1. HgCd5S3Te3 (#8): Stillinger-Weber (force field) average volume per atom 29 A^3/atom
2. PtBa6S5 (#12): PET-OMAD-S (machine-learned potential) average volume per atom 32 A^3/atom